DFT results

amorphous In-Ga-Zn oxide (In:Ga:Zn = 5:1:6), O atom (bonded to 1 In and 2 Zn; 3.03 Å from the defect) at an O vacancy (charge +2; the missing O was bonded to 3 In and 1 Zn; nearest metals In at 2.4 Å, In at 2.5 Å, Zn at 2.7 Å, In at 2.9 Å and Zn at 3.1 Å) | r2SCAN meta-GGA (remark: not checked against measurements; a learned potential made the glass; without the cell's charged background, about 0.2 eV higher per unit of positive charge; with the core hole its sign may differ) | initial-state O 1s binding-energy shift (relative to its element's mean in the defect-free film) -0.09 eV | initial-state O 1s binding-energy shift (relative to the same atom without the defect) -0.04 eV
amorphous In-Ga-Zn oxide (In:Ga:Zn = 4:1:1), O atom (bonded to 2 In, 1 Ga and 1 Zn at 1.98 to 2.15 Å), defect-free, quenched sample 4 | r2SCAN with semicore states (remark: such values missed their lab check; a learned potential made the glass) | quadrupole coupling C_Q of ¹⁷O -2.81 MHz